DFT results

| Compound | Space group | System | Theory | Strain energy E_s [meV per atom] | Half-trace of the in-plane stress tensor (compression negative) [GPa] |
|---|---|---|---|---|---|
| CsRbLiRhBr6 | P3m1 | (11-20)-plane biaxial strain: -1.5% | PET-OMAD-S (machine-learned potential) | 1.137 | -0.415 |